Formula  Space group  Theory  Density [g/cm³]  Energy above competing phases [meV/atom]  Cohesive energy [eV/atom]  States at Fermi level [per eV per atom]
Mn4N3  P21  r2SCAN  5.97  112  4.37  0.03